Simulation summary

Q: What does PBE+SOC give for a F atom occupying a N lattice site (next to 6 Zr) in trigonal HfZr$_2$N$_3$ [P$\bar{3}$m1, trigonal] (dopant: F, 16.7%)?
A: The density of states within about 0.4 eV of the Fermi level is 0.388 states/eV per atom.

Task: estimate the PBE result for neutral W on the Hf site in cubic ordered Hf$_{0.5}$Zr$_{0.5}$W$_2$ [F$\bar{4}$3m, cubic] (24 atoms per supercell).
Answer: density of states within about 0.4 eV of the Fermi level 0.485 states/eV per atom

Task: estimate the PW91 result for Ag substituting for Au (next to 2 Au, 3 In and 4 Sn) in Au4In3Sn [Pmm2] (12.5% Ag).
Answer: density of states within about 0.4 eV of the Fermi level 0.332 states/eV per atom

Q: What does RPBE+D3 give for the (10$\bar{1}$0) hcp Cd surface (slab thickness = 10.2 Å)?
A: The density of states within about 0.4 eV of the Fermi level is 0.347 states/eV per atom.

Task: estimate the rev-vdW-DF2 result for rhombohedral HfNbCN [R3m, rhombohedral].
Answer: density of states within about 0.4 eV of the Fermi level 0.323 states/eV per atom

Q: What does PBE+D3(BJ) give for an As atom occupying a S lattice site (next to 3 Ta) in trigonal MoTaS$_2$Se$_2$ [P3m1, trigonal] (sublattice concentration 1/8)?
A: The density of states within about 0.4 eV of the Fermi level is 0.375 states/eV per atom.

Q: What does PBE give for a neutral Pt interstitial in Pt5ZnP [P4/mmm] (28-atom cell)?
A: The density of states within about 0.4 eV of the Fermi level is 0.459 states/eV per atom.

Task: estimate the PBEsol result for a neutral missing Ti atom in orthorhombic ZrTiNbN$_3$ [Imm2, orthorhombic] (30 atoms per supercell).
Answer: density of states within about 0.4 eV of the Fermi level 0.383 states/eV per atom

Q: What does PBE give for a neutral missing C atom (next to 6 Nb) in rhombohedral ordered Ta$_{0.5}$Nb$_{0.5}$C [R$\bar{3}$m, rhombohedral] (32 atoms per supercell)?
A: The density of states within about 0.4 eV of the Fermi level is 0.342 states/eV per atom.

Q: What does PBE give for an Al atom occupying a Si lattice site (site 2 of 2) in trigonal MoSiC$_2$ [P3m1, trigonal] (sublattice concentration 1/8)?
A: The density of states within about 0.4 eV of the Fermi level is 0.424 states/eV per atom.

Task: estimate the PBE result for neutral Pt on the Li site in rhombohedral LiPtF$_6$ [R$\bar{3}$, rhombohedral] (32 atoms per supercell).
Answer: density of states within about 0.4 eV of the Fermi level 0.548 states/eV per atom

Task: estimate the PBE result for a Fe atom occupying a Pt lattice site (site 3 of 3) in trigonal Pt$_3$Se$_4$Te$_2$ [P3m1, trigonal] (sublattice concentration 1/12).
Answer: density of states within about 0.4 eV of the Fermi level 0.347 states/eV per atom, net spin moment of the cell 0.000 μB and largest spin moment on one atom 0.000 μB